## AlNa2H5 (space group P4/mmm)
SevenNet-0 (machine-learned potential) results
elastic constant C11: 44.29 GPa
elastic constant C12: 1.89 GPa
elastic constant C13: 8.74 GPa
elastic constant C33: 80.92 GPa
elastic constant C44: -3.80 GPa

## ordered PbS0.8Te0.2 (space group P3m1)
MACE-MPA-0 (machine-learned potential) results
elastic constant C11: 34.88 GPa
elastic constant C12: 38.68 GPa
elastic constant C13: 17.94 GPa
elastic constant C33: 43.62 GPa
elastic constant C44: 7.48 GPa

## InCu2PdCo (space group P3m1)
PET-OMat-S (machine-learned potential) results
remark: not the ground state
elastic constant C11: 136.9 GPa
elastic constant C12: 106.7 GPa
elastic constant C13: 68.92 GPa
elastic constant C33: 186.1 GPa
elastic constant C44: 32.45 GPa

## Ga4InN2As3 (space group R3m)
SevenNet-0 (machine-learned potential) results
elastic constant C11: 68.79 GPa
elastic constant C12: 73.77 GPa
elastic constant C13: 45.96 GPa
elastic constant C33: 117.2 GPa
elastic constant C44: 22.25 GPa